Crystal & Space group & Case & Functional & γ_surf [J m-2] \\
\hline
InSc2Zr(100) & I-4m2 & 6.5 Å film & DFT (PBEsol) & 1.47 \\